## Co2 Hf1 in Fd$\bar{3}$m, at 6 gigapascals
PW91 results
average DOS within approximately ±0.2 eV of the Fermi level: 1.218 states/eV per atom

## Cu1 S1 in P4$_{2}$/mmc, at 10 gigapascals
DFT-r2SCAN results
average DOS within approximately ±0.2 eV of the Fermi level: 0.361 states/eV per atom
average v$_{F}$: 6.634 10⁵ m/s

## Sb1 Se4 Ta1, two-dimensional crystal
DFT-PBE results
average DOS within approximately ±0.2 eV of the Fermi level: 0.177 states/eV per atom

## Cu2 Pt1 in C2/m
DFT-PBE results
average DOS within approximately ±0.2 eV of the Fermi level: 0.472 states/eV per atom